Simulation summary

We ran optB88-vdW//rev-vdW-DF2 on the reaction Ru(cymene)(tmm)* → Ru(cyclo[C(CH(CH3)2)CHCHC(CH2)CHCH])(tmm)* + H* on Ru(0001) precovered with 5.0 O per nm² (1.59 nm² cell, cymene: p-cymene, tmm: trimethylenemethane) (remark: the same calculation in rev-vdW-DF2 missed its lab check on clean surfaces' barriers) and found that its energy barrier for the surface reaction from the adsorbed initial state is 0.71 eV and its transition-state destabilization relative to the clean surface, both energies referenced to the gas (positive = less stable) is 0.40 eV.
We ran binary-encounter-Bethe (BEB) theory on G0W0 levels//ωB97X-D3(BJ) on gaseous La(SH)2 (name: bis(sulfanyl)lanthanum) (remark: not checked against measurements) and found that its 8 eV total electron ionisation (EI) cross-section is 0.900 Å², its 10 eV total electron ionisation (EI) cross-section is 2.00 Å², its 12 eV total electron ionisation (EI) cross-section is 4.14 Å², its 15 eV total electron ionisation (EI) cross-section is 7.07 Å², its 20 eV total electron ionisation (EI) cross-section is 10.7 Å² and its 30 eV total electron ionisation (EI) cross-section is 14.6 Å².
We ran HSE06//r2SCAN+rVV10 on β-Si3N4(10-10) with 4.5 NH2 and 4.5 NH per nm², after Cl-for-NH2 exchange at 1.5 per nm² (1.32 nm² slab cell) and found that its VBM of the upper half of the slab vs. vacuum is -5.96 eV and its lowest unoccupied eigenvalue of the upper half of the slab, aligned to the vacuum level is -0.91 eV.
We ran RPBE on rescaled r2SCAN geometries on interstitial F in WC in P-6m2 (most stable site, F next to 3 W and 6 C, F taken from F2 gas) (remark: not checked against measurements) and found that its energy of solution ΔE_sol (ZPE not included) is 3.05 eV and its impurity solution energy after r2SCAN zero-point correction is 3.14 eV.
When a lattice P atom given an initial recoil energy in InP in F-43m, no. 216 (PKA bonded to 4 In, 144-atom supercell, T = 0 K, recoil about 3° off [-1-1-1] and 3° from the direction to a bonded neighbor, impact parameter 0.1 Å with the In atom 2.5 Å ahead, single trajectory at a PKA energy of 17.2 eV) is calculated with RPBE on r2SCAN geometries (remark: not checked against measurements; may be off, as a trajectory didn't conserve energy well), the trajectory maximum of E_pot − E_pot(perfect crystal) is 13.27 eV.
When a complex of a substitutional Cu impurity at the Ga site and Li at an interstitial site in cubic GaAs (net charge -1 e) is calculated with r²SCAN (remark: such values missed their lab check; one k-point can split like atoms by about 0.3 eV), the As 3d ΔBE (initial state, defective minus perfect crystal, 3-atom average at 2.3 Å from the defect center) is -0.55 eV, the initial-state As 3d core-level binding energy shift relative to the pristine crystal for an atom 3.5 Å from the defect center is -0.72 eV and the As 3d ΔBE (initial state, defective minus perfect crystal, 3-atom average at 3.8 Å from the defect center) is -0.13 eV.
We ran HSE06 on r2SCAN geometries on an H atom (of a hydroxyl; nearest O at 0.980 and 1.81 Å; its O has In at 2.20 Å (which has 6 O), In at 2.32 Å (6 O)) at interstitial H (charge -1; as a hydroxyl; nearest metals In at 2.5 Å, In at 2.7 Å, In at 2.8 Å, In at 3.2 Å and In at 3.3 Å) in amorphous In-Ga-Zn-O (In:Ga:Zn = 4:1:1) (remark: such values missed their lab check, which had only other elements; a learned potential made the glass; metals trap two of the electrons, and in HSE06 such forms are almost never as stable as charge +1; includes a lasting rearrangement of the glass) and found that its ²H quadrupole coupling constant C_Q is 0.250 MHz and its EFG asymmetry parameter η is 0.11.
When an O atom (of a hydroxyl; neighbours Ga at 1.88 Å (which has 5 O), Zn at 1.96 Å (4 O); H at 1.002 Å; 1.0 Å from the defect) at interstitial H (charge +1; as a hydroxyl; nearest metals Zn at 2.3 Å, Ga at 2.3 Å, Zn at 2.8 Å, Ga at 2.9 Å and Ga at 3.0 Å) in amorphous In-Ga-Zn-O (In:Ga:Zn = 1:3:2) is calculated with r2SCAN ΔSCF (remark: a learned potential made the glass; includes a lasting rearrangement of the glass; without the cell's charged background, about 0.2 eV higher per unit of positive charge), the O 1s chemical shift in binding energy, referenced to the average of all O sites in the defect-free film is 1.10 eV.
When interstitial Co in α-Al2O3 in R-3c (charge +2, spin 3/2, about Ci symmetry, nucleus: Al with 6 O at 1.83 to 2.03 Å, 3.69 Å from the atom with the most spin, mean of 2 alike) is calculated with HSE06, the ²⁷Al nuclear quadrupole coupling constant (NQCC) is 2.69 MHz, the EFG asymmetry parameter η is 0.83, the site spin magnetisation (Voronoi-cell integration) is 0.003 electrons, the Ns↑ − Ns↓ in the atom's PAW sphere is 0.001 electrons, the p contribution to the site's PAW-sphere spin magnetisation is 0.001 electrons and the d-orbital spin population in the atom's PAW sphere is 0.001 electrons.
We ran harmonic transition-state theory on r2SCAN+rVV10//rev-vdW-DF2 on the reaction Si3H8* → SiH3SiHSiH3* + H* on Ru/Si-terminated CsCl-type RuSi(110) precovered with 3.1 PF3 per nm² (0.97 nm² cell) (remark: the same calculation in rev-vdW-DF2 missed its lab check on clean surfaces' barriers) and found that its log10 of the unblocked reaction probability per gas-surface encounter at 300 °C (no blocking by the layer) is 0.0.
We ran PBEsol on the bcc Mo Σ7(321)[-111] symmetric tilt GB with Mn solute (Mo-site substitution, solute areal density 5.38 nm⁻²) (remark: the solute changed the boundary's structure; the functionals differ on the solute's moment) and found that its Mn dopant magnetic moment is 0.93 Bohr magnetons.
We ran r2SCAN+rVV10 on the etch step (*Ge)SiH3 → *GeH + SiH2(g) (SiH2 leaving) on H-terminated Ge(111) (one H per surface Ge atom) (A_cell = 1.25 nm²) and found that its length of the newly formed Ge–H bond in the product is 1.54 Å.
We ran r2SCAN with semicore states on an In atom (bonded to 6 O at 2.13 to 2.36 Å) in amorphous In-Ga oxide (In:Ga = 2:1) (defect-free, quenched sample 5) (remark: such values missed their lab check, which had only other elements; a learned potential made the glass; the sign means little, as η is near 1) and found that its ¹¹⁵In quadrupolar coupling constant C_Q is -148 MHz.
We ran HSE06 on a complex of an Au substitutional and a Sn substitutional in diamond cubic Si (lowest-energy configuration for each charge state) (remark: the spin is unsure) and found that its Ω_rel at q = 0 is 13.8 Å^3, its min. slope of formation energy vs. (001) biaxial tensile strain across orientational variants of the defect, charge 0 is -168 meV/%, its upper bound over defect orientations of the formation energy change per unit tensile biaxial strain in the (001) plane, defect charge 0 is -76 meV/%, its minimum ∂E_form/∂ε over orientations, uniaxial tension along [110] with lateral relaxation, charge state 0 is -150 meV/% and its strain sensitivity of the defect formation energy under [110] uniaxial tensile stress, signed maximum over orientations (q = 0) is -2 meV/%.
When the gas-phase ligand exchange Ru(Me-amd)2(CO)2 + AlCl3 → Ru(Me-amd)Cl(CO)2 + Al(Me-amd)Cl2 (Me-amd: N,N'-dimethylacetamidinate) is calculated with ωB97M-V//ωB97X-D3(BJ) (ωB97X-V for some structures) (remark: not checked against measurements), the enthalpy change from reactants to products at 298 K is -39.6 kJ/mol, the ΔrG(100 °C, 1 bar) is -47.7 kJ/mol, the ΔrG(200 °C, 1 bar) is -50.2 kJ/mol, the ΔrG(300 °C, 1 bar) is -52.8 kJ/mol and the ΔrG(400 °C, 1 bar) is -55.4 kJ/mol.
We ran r2SCAN with HSE06 band edges on Pt on Al's site in InAl7N8 in Cm (an ordered alloy, on the 2a site with 4 N neighbours at a mean 1.91 Å) and found that its ZPL position for hole capture by a center of charge -1 is 2.64 eV, its lattice relaxation energy for hole capture by the -1 charge state is 0.54 eV, its mean phonon energy of the q → q + 1 hole-capture transition with q = -1 is 70 meV, its Huang–Rhys factor (lower bound) for hole capture in the -1 charge state is 7.6, its classical barrier for nonradiative hole capture in charge state -1 is 2.07 eV and its PL band width W(300 K) for hole capture by the -1 state is 0.49 eV.
We ran r²SCAN on an O atom (bonded to 3 Ga and 1 Zn; 3.13 Å from the defect) at an O vacancy (charge 0; the missing O was bonded to 1 In, 2 Ga and 1 Zn; nearest metals Ga at 1.5 Å, Zn at 1.7 Å, Ga at 2.3 Å, In at 2.3 Å and Ga at 3.5 Å) in amorphous In-Ga-Zn-O (In:Ga:Zn = 1:4:1) (remark: not checked against measurements; a learned potential made the glass; with the core hole its sign may differ) and found that its initial-state O 1s core-level binding energy shift relative to the O average in the defect-free film is 0.01 eV and its initial-state contribution to the O 1s binding energy shift, referenced to the same atom with no defect present is 0.16 eV.
When an O atom (bonded to 3 Ga; 3.37 Å from the defect) at an O vacancy (charge 0; the missing O was bonded to 3 Ga; nearest metals Ga at 1.5 Å, Ga at 1.7 Å, Ga at 2.9 Å, Ga at 3.0 Å and Zn at 3.5 Å) in a-Ga-Zn-O (cation ratio Ga:Zn = 5:1) is calculated with r²SCAN (remark: not checked against measurements; a learned potential made the glass; with the core hole its sign may differ), the initial-state O 1s core-level binding energy shift relative to the O average in the defect-free film is 0.34 eV and the initial-state contribution to the O 1s binding energy shift, referenced to the same atom with no defect present is -0.19 eV.
When gaseous TiCl(OMe)3 (name: chlorotrimethoxotitanium) is calculated with binary-encounter-Bethe (BEB) theory on G0W0 levels//ωB97X-D3(BJ) (remark: not checked against measurements), the 100 eV total electron ionisation (EI) cross-section is 21.2 Å², the 200 eV total electron ionisation (EI) cross-section is 17.3 Å², the 500 eV total electron ionisation (EI) cross-section is 10.4 Å² and the 1000 eV total electron ionisation (EI) cross-section is 6.38 Å².
When a parallel bilayer of CdI2-type ZnCl2 on PtS2 in AbC CaB stacking (stacking notation starts at the bottom, capitals mark anions, common in-plane lattice imposed on the layers) is calculated with HSE06-D3(BJ) on r2SCAN+rVV10 geometries (remark: not checked against measurements), the potential step (top vacuum minus bottom vacuum) is 49.2 mV.
We ran CCSD(T)//ωB97X-D3(BJ) on the gas-phase oxidative addition Rh(EtCp) + HF → RhH(EtCp)F (remark: the same calculation in ωB97M-V missed its lab check on transition metals' reaction enthalpies) and found that its enthalpy change from reactants to products at 298 K is -138.6 kJ/mol.
When a rutile TiO2 supercell (16 formula units) with 1 Y and 1 V substituting for Ti atoms (lowest-energy configuration found, relaxed to zero stress, space group Cm) is calculated with PBEsol (remark: not checked against measurements; the rutile cell can't hold a distortion that may lower it; its symmetry isn't settled; a negative frequency is imaginary), the lowest zone-center optical phonon frequency of the 48-atom cell without LO-TO splitting is -4 1/cm and the highest optical phonon frequency at q = 0 (48-atom cell, no non-analytical correction) is 832 1/cm.
When a Pca2_1 Hf0.5Zr0.5O2(111) ferroelectric capacitor with Rh(111) electrodes under short-circuit boundary conditions (6 cation planes thick, ordered alloy, fcc Rh strained to fit the film, abrupt single-domain model, polarization counted from cubic fluorite, polarized from bottom to top, with one O vacancy just above cation plane 1 from the bottom (by its place in the cubic fluorite), on a site that is threefold in the bulk, one per 45 Å², neutral cell, planes counted from the interface that the polarization points away from) is calculated with r2SCAN+rVV10 (remark: not checked against measurements; the vacancy moved to another sort of site, and these values are for that one), the Bader charge averaged over the cations in cation plane 1 is 2.52 e, the Bader charge averaged over the cations in cation plane 2 is 2.67 e, the Bader charge averaged over the cations in cation plane 3 is 2.67 e, the Bader charge averaged over the cations in cation plane 4 is 2.67 e, the Bader charge averaged over the cations in cation plane 5 is 2.67 e and the Bader charge averaged over the cations in cation plane 6 is 2.54 e.
We ran r2SCAN with HSE06 band edges on interstitial Au in ScAl7N8 in Cm (an ordered alloy) (remark: a lower state may be missing; a charge may not be stable; the carriers may be the host's own; a further charge may be stable) and found that its highest thermodynamically stable charge state is 3 e.